Calculated properties

crystal; symmetry; system; functional; remark; result
2H-tungsten disulfide; -; Rh_W center; the study of a defect (r2SCAN+rVV10, against HSE06's band edges); -; defect formation energy E_f (EF at midgap, most favorable chemical potentials) 2.80 eV
CaZr(BO3)2; R-3; -; HSE; -; "calculated smallest direct gap 6.34 eV; theoretical density 3.63 g/cm3; formation energy with respect to competing phases 8 meV atom⁻¹"
RbMo3S3; P63/m; (11-20) surface; GGA-PBEsol; -; E_surf 0.24 J/m2
SrZrP2; R-3m; -; r2SCAN+rVV10; -; net spin moment 0.00 μB/atom
GaAl2P3; Cc; -; HSE; -; "p-type Fermi surface complexity factor calculated with the HSE06 hybrid functional 2.9; mh* in the lightest direction (HSE06) 0.61 m_0; mh* in the heaviest direction (HSE06) 0.63 m_0; HSE06 minimum direct VB1–VB2 splitting near the VBM 0.00 eV; assured hole Fermi surface complexity factor (HSE06) 2.9; assured m*_DOS,h (HSE06) 1.26 m_0"
Ga2Si2O7; P21/c; -; DD-RSH-CAM with spin-orbit coupling; -; calculated DD-RSH-CAM direct–fundamental gap difference Eg,dir − Eg 0.03 eV
MnFe5Al6; Cmmm; -; r²SCAN; -; ΔEf -0.27 eV/atom
Ca2BiO2(AsO4); Cmc21; -; r2SCANh; -; "calculated smallest direct gap 4.56 eV; theoretical density 5.22 g/cm3; formation energy with respect to competing phases -26 meV atom⁻¹"
BaInAlTe4; P4/nbm; -; r²SCAN; -; "shear modulus G 13 GPa; Young's modulus of elasticity 32 GPa"
Sc5Se4S; I4/m; -; r2SCAN+rVV10; -; "theoretical density 4.83 g/cm3; formation energy with respect to competing phases 37 meV atom⁻¹; atomisation energy per atom 5.40 eV/atom; N(EF) 0.38 per eV per atom"
Mn5Ir; Cmmm; (010) surface; r²SCAN; -; E_surf 1.70 J/m2
NbRe; Cmmm; dilute Rh solute; r²SCAN; -; "E_sol(Rh) 0.28 eV; Rh dissolution enthalpy under solute-saturated conditions 0.91 eV; Rh impurity relaxation volume Ω_rel -0.5 Å^3"
Li2SnN2; I-42d; -; r²SCAN; -; volume 11.8 Å³ per atom
NaSr2O; Cmme; -; r²SCAN; -; B0 13 GPa
ZrCoAs; Pnma; (013) surface; r²SCAN; -; electron work function 3.85 eV
Ba4Nb2O9; P321; -; HSE; -; volume 17.2 Å³ per atom
TmPt5; Cmmm; -; r²SCAN; 4f moments left out; net spin moment 0.00 μB/atom
NbPtGe; Pnma; -; GGA-PBEsol; -; "theoretical density 12.68 g/cm3; formation energy with respect to competing phases -5 meV atom⁻¹; N(EF) 0.61 per eV per atom"
HgN3; P21/c; (10-1) surface; r2SCAN+rVV10; -; E_surf 0.25 J/m2
Fe6Co; R-3m; -; r²SCAN; -; E_form of the lowest-energy stoichiometric antisite pair -0.07 eV
HgZnSe2; R3m; -; r²SCAN; -; volume 26.0 Å³ per atom
Ag2CdSnTe4; I-42m; -; HSE; -; volume 34.1 Å³ per atom
Y3CuSiS7; P63; -; HSEsol; -; ΔEf -1.78 eV/atom
Ni3RhGe4; Pm; (011) surface, sites: 1; RPA, on RPBE's structures; -; "adsorption energy of H2O in the random phase approximation -0.23 eV; adsorption energy of NH3 in the random phase approximation -0.68 eV; E_ads(H2O) − E_ads(NH3) (RPA) 0.45 eV"